1. F on O's site in amorphous In-Ga oxide (In:Ga = 1:1), mean over sites, Fermi level at the conduction band minimum, against ½F2 and ½O2: HSE06 (relaxed in HSE06) (remark: a learned potential made the glass; not checked against measurements; some sites trap no further electrons) energy required to form the defect in charge state +1 -0.72 eV
2. interstitial O near the interface of Hf0.5Zr0.5O2/SiO2 on Si(001), 2.6 Å into the amorphous SiO2 from interface 4, the lower (001) face of Si against SiO2, bonded to 1 O + 1 Si at charge 0, Fermi level at the VBM of Si, against O2 molecules: HISS (remark: one site in one model; not converged with the cell's size; not checked against measurements) formation energy of the 0 charge state 0.68 eV
3. N atom on the mixed Al/Co-terminated CoAl(110) surface bearing 6.6 AlCl/nm², 0.91 nm² cell: optB88-vdW//rev-vdW-DF2 (remark: the same calculation in rev-vdW-DF2 missed its lab check on clean surfaces) E_f (vs. NH3(g), H2(g)) 0.47 eV, ΔE_ads relative to the clean surface (positive = weaker adsorption) 0.45 eV
4. F on O's site in amorphous In-Zn oxide (In:Zn = 1:3), at an O site originally bonded to Zn at 1.93 Å, Zn at 1.96 Å, In at 2.17 Å, Zn at 2.19 Å, Fermi level at the conduction band minimum, against ½F2 and ½O2: r2SCAN (remark: a learned potential made the glass; not checked against measurements; one site in one model) energy required to form the defect in charge state +1 -1.57 eV
5. an O vacancy in amorphous In-W oxide (In:W = 14:1), mean over sites, Fermi level at the conduction band minimum, against ½O2: HISS (remark: a learned potential made the glass; not checked against measurements; single trapped electrons weren't searched, and may be lower in hybrids) energy required to form the defect in charge state +2 3.10 eV
6. Al(N(CH3)2)(acac) adsorbed on Al/Cu-terminated θ-CuAl2(101), acac: acetylacetonate: r2SCAN+rVV10//rev-vdW-DF2 (remark: the same calculation in rev-vdW-DF2 missed its lab check) E_f [Al(s)/CH4(g)/H2O(g)/NH3(g)/H2(g) references] 4.10 eV
7. adsorbed CH3C(O)2CHCO on Rh(100): rev-vdW-DF2 (remark: this method missed its lab check) energy of formation from CH4(g), H2O(g) and H2(g) 4.09 eV
8. one Cl atom replacing one O atom in amorphous In-Ga-Zn oxide (In:Ga:Zn atomic ratio 1:1:2), mean over sites, Fermi level at the conduction band minimum, against ½Cl2 and ½O2: HSE06 (relaxed in HSE06) (remark: a learned potential made the glass; not checked against measurements) energy required to form the defect in charge state +1 1.50 eV